the reactant complex of the gas-phase oxidative addition Ru(CH2CHCHCH2)(CO)2 + HCl → RuH(CH2CHCHCH2)Cl(CO)2, singlet by PBE0-D3(BJ)//ωB97X-D3(BJ) (remark: not checked against measurements) => relative enthalpy at 298 K (vs. separated reactants) -40.1 kJ/mol
AlOs (Pm-3m), V_Os–N complex, 2 Al and 3 Os around N, counting Os vacancy formation relative to pure Os, N supplied by NH3 with loss of H2 by RPBE on rescaled r²SCAN geometries (remark: not checked against measurements) => heat of solution without zero-point correction 2.99 eV, energy of solution corrected for zero-point vibrations using r2SCAN frequencies 2.60 eV
gas-phase electron-impact dissociative ionization e + Zr(CF3)Cl3 → ZrCl3⁺ + CF3 + 2e by B2GP-PLYP-D3(BJ)//ωB97X-D3(BJ) (remark: not checked against measurements) => thermodynamic threshold energy at 0 K 10.61 eV
4H-SiC (P63mc), B on Si's site next to interstitial C, 4H polytype, charge +1, Cs symmetry, local vibrational mode: the 5th highest of 5, mostly of atoms other than the defect's C and B, in a phonon gap by DFT-r2SCAN => fraction of the mode's kinetic energy on one C atom 1.48 Å from the defect C atom 0.38, fraction of the mode's kinetic energy on one C atom 1.47 Å from the defect C atom 0.30
an isolated pair of neutral N and K atoms, lowest electronic state found, spin-unrestricted by scalar-relativistic r²SCAN => ⟨S^2⟩ at 1.4 Å separation 0.00, ⟨S^2⟩ at 1.5 Å separation 0.00, ⟨S^2⟩ at 1.6 Å separation 0.00, ⟨S^2⟩ at 1.8 Å separation 2.01, ⟨S^2⟩ at 2 Å separation 2.01, ⟨S^2⟩ at 2.2 Å separation 2.02
removal of one fluorine atom from an isolated SnFCl molecule to leave SnCl by r²SCAN-D4//ωB97X-D3(BJ) (remark: not checked against measurements) => ΔE_diss(0 K) 5.12 eV
O loss from adsorbed MoO2 to give MoO* and O* on β-Mo2N(001) with Mo/N termination by rev-vdW-DF2 (remark: this method puts whole depositions too far uphill) => reaction energy for separately adsorbed reactants and products 1.50 eV
zinc-blende GaSb, phosphorus at an interstitial site by DFT-HSE06 => P–Ga nearest-neighbour bond length for charge +1 2.27 Å, P–Ga nearest-neighbour bond length for charge 0 2.27 Å, P–Ga nearest-neighbour bond length for charge -1 2.23 Å
the gas-phase reaction Zr(NMe2)3(OiPr) → Zr(NMe2)3 + OiPr by a collision-limit estimate on PBE0-D3(BJ) (remark: not checked against measurements) => upper-bound log10 k(p→∞) at 200 °C, with k in s⁻¹ -32.9, upper-bound log10 k(p→∞) at 300 °C, with k in s⁻¹ -23.8, upper-bound log10 k(p→∞) at 400 °C, with k in s⁻¹ -17.4
β-Si3N4, oxygen at an interstitial site, q = -2, defect density 1×10²⁰ cm⁻³, without phonon-carrier scattering by r²SCAN + T-matrix and Boltzmann transport (remark: this method missed its lab check on dopants that give free carriers; the defect's scattering is probably a little low; this method makes the pure crystal's conductivity far too high) => mean defect-induced phonon scattering rate at 2 THz 0.38 ns⁻¹, mean defect-induced phonon scattering rate at 3 THz 5.0 ns⁻¹, mean defect-induced phonon scattering rate at 4 THz 7.8 ns⁻¹, mean defect-induced phonon scattering rate at 6 THz 130 ns⁻¹, mean defect-induced phonon scattering rate at 8 THz 130 ns⁻¹, mean defect-induced phonon scattering rate at 12 THz 130 ns⁻¹
GaN (wurtzite), La content 25% of cation sites, no applied stress, one SQS realization with cell contents Ga36La12N48, uniformly poled (one domain) by DFT-r2SCAN (remark: not checked against measurements) => e33 0.94 C/m², e31 -0.68 C/m², e15 -0.51 C/m², effective thin-film piezoelectric coefficient e31,f -1.06 C/m²
wurtzite ZnO with Mg on 16.7% of the cation sites, (0001) film at -1% biaxial strain, one quasi-random Zn40Mg8O48 cell by r²SCAN+rVV10 => mean Z*_⊥(Zn), perpendicular to c 2.03 e, mean Z*_33 of Zn (3 ∥ c) 2.11 e, mean Z*_⊥(Mg), perpendicular to c 1.91 e, mean Z*_33 of Mg (3 ∥ c) 1.96 e, mean Z*_⊥(O), perpendicular to c -2.01 e, mean Z*_33 of O (3 ∥ c) -2.08 e
splitting of chemisorbed CHCHC into adsorbed CHCC and a hydrogen adatom on Al-terminated Al3Ta(110) by optB88-vdW//rev-vdW-DF2 (remark: the same calculation in rev-vdW-DF2 missed its lab check) => E_a from the adsorbed reactant 1.65 eV
Al(CH3CH(CH2)CH3)2Cl(ads) on RuAl(100) (Al termination) by r²SCAN+rVV10//rev-vdW-DF2 (remark: the same calculation in rev-vdW-DF2 missed its lab check) => adsorption energy ΔE_ads (exothermic negative) -2.17 eV, E_f (vs. Al(s), CH4(g), HCl(g), H2(g)) 2.45 eV
bcc W(110) / 4 atomic planes of W2N (fcc metal with ordered N in half of its octahedral holes)(001) / bcc W(110) junction, stack listed bottom to top, 8:3:8 surface unit cells, maximum strain 3%, twist between close-packed rows of successive crystals 8° then 8° by RPBE (remark: the same calculation in r2SCAN missed its lab check; an idealized interface; a layer is distorted or partly rebuilt; a lower structure may exist) => W_a of the upper W/W2N interface 4.34 J/m^2
surface reaction SiF3* → SiF2* + F* on the Si-terminated MnP-type RhSi(011) surface (axes b < a < c) by rev-vdW-DF2 (remark: this method missed its lab check) => E_a from the adsorbed reactant 0.11 eV
Mn at the Σ9 (221)[1-10] symmetric tilt grain boundary in fcc Ir, substituting for Ir, 1.13 solute atoms per nm² by r²SCAN + Landauer transport (remark: this method missed its lab check on pure metals' clean boundaries; what a magnetic solute adds depends strongly on the functional; may not be converged) => increase in resistance-area product over the clean boundary 0.060 fΩ m², area-normalized resistance 0.694 fΩ m², average electron reflection coefficient 57.6 %, conductance per area from the Landauer formula 0.8299 ×10¹⁵ S/m²
initially bare Cu(111), then modified (added F: 1.5 per nm²), recoil ejection of Cu from the surface, kick along the outward normal to the Cu atom, which has 9 Cu-Cu and 1 Cu-F bonds to the surface and lies 1.40 Å below the highest atom, 0.66 nm² cell at 0 K by DFT-r2SCAN => mean length of its Cu-Cu bonds to the surface (before the kick) 2.55 Å, d(Cu–F) for the bond to the surface before the kick 2.08 Å, net atomic charge from Bader analysis of the Cu atom about to be kicked 0.18 e, average QTAIM charge of the Cu atoms directly bonded to it before the impulse 0.04 e, average QTAIM charge of the F atoms directly bonded to it before the impulse -0.73 e
the aqueous cleavage of the B-O bond of [B(OH)F2-OSiH3]⁻ (a cluster model of borosilicate glass) by HF2⁻, 3 further explicit waters, etchant at 1 mol/L, dissociative path by ωB97M-V/C-PCM//B3LYP-D4 (remark: this method missed its lab check; continuum solvation is poor at so high a charge) => complexation free energy at 25 °C (reactant complex minus separated reactants) 24.3 kJ/mol, free energy of the bond-cleaved intermediate (no replacement group bound) with respect to the isolated reactants at 25 °C 91.6 kJ/mol, free energy of the product complex with respect to the isolated reactants at 25 °C 18.6 kJ/mol
zinc-blende InSb, substitutional germanium on the indium site by r²SCAN+rVV10 with HSE06 band edges (remark: this method missed its lab check) => upper limit of the stable charge-state range 1 e, lowest stable defect charge state 0.00 e
a free-standing (112) film of 8 cation layers cut from tetragonal (P42/nmc) HfO2, indexed on a 3.6 × 3.6 × 5.2 Å cell, with 3 H2O taken up on each face per 36 Å² cell by LDA on r²SCAN+rVV10 geometries (remark: not checked against measurements; it may have no barrier to the lower form; only metastable) => relative energy ΔE taking the bulk m-phase (P21/c) and isolated H2O at 0 K as zero -0.1 meV per cation
non-crystalline In–Ga–Zn oxide with [In]:[Ga]:[Zn] = 3:1:1, O atom (bonded to 1 In, 1 Ga and 1 Zn; 2.83 Å from the defect) at interstitial H (charge -1; as a hydroxyl; nearest metals Zn at 2.3 Å, Zn at 2.4 Å, Ga at 2.5 Å, Ga at 2.6 Å and In at 2.6 Å) by LAK on r²SCAN geometries (remark: such values missed their lab check; a learned potential made the glass; it may ionize in a larger cell; metals trap two of the electrons, and in HSE06 such forms are almost never as stable as charge +1) => C_Q(¹⁷O) 4.27 MHz
non-crystalline In–Ga–Zn oxide with [In]:[Ga]:[Zn] = 3:1:2, O atom (neighbours Ga at 1.85 Å (which has 3 O), Ga at 1.93 Å (4 O), Zn at 2.02 Å (4 O), Zn at 2.49 Å (5 O); 2.69 Å from the defect) at an O vacancy holding one H (charge +1; as H on metal; the missing O was bonded to 1 In, 1 Ga and 2 Zn; nearest metals Ga at 1.7 Å, In at 2.2 Å, Zn at 2.9 Å, Zn at 3.0 Å and Zn at 3.0 Å) by HSE06 on r²SCAN geometries (remark: such values missed their lab check; a learned potential made the glass; includes a lasting rearrangement of the glass) => C_Q(¹⁷O) 4.61 MHz, quadrupolar asymmetry 0.22
splitting of chemisorbed SiH2Br2 into adsorbed SiH2Br and a bromine adatom on Si-terminated TaSi2(10-12) by harmonic transition-state theory on optB88-vdW//rev-vdW-DF2 (remark: the same calculation in rev-vdW-DF2 missed its lab check on barriers; it probably has a faster way to split) => log10 of the forward rate constant in s⁻¹ at 200 °C 10.5, log10 of the forward rate constant in s⁻¹ at 300 °C 10.8, log10 of the forward rate constant in s⁻¹ at 400 °C 11.1, log₁₀(k_−1/s⁻¹), reverse step, per site with θ = 1 for each reacting adsorbate, T = 300 °C 4.8, log10 of the probability of reaction per surface impingement from the gas at 300 °C 0.0